First-principles data

crystal; system; method; lowest Hirshfeld spin population on one trifluorophosphine ligand; highest Hirshfeld spin population on one trifluorophosphine ligand
gaseous RhCl(PF3)2⁺; doublet, cation of: chlorobis(trifluorophosphine)rhodium; ωB97X-D3(BJ); 0.01; 0.03
gaseous IrCl(PF3)2⁺; doublet, cation of: chlorobis(trifluorophosphine)iridium; ωB97X-D3(BJ); 0.01; 0.03
gaseous IrH(PF3)2⁻; doublet, anion of: hydridobis(trifluorophosphine)iridium; ωB97X-D3(BJ); 0.11; 0.17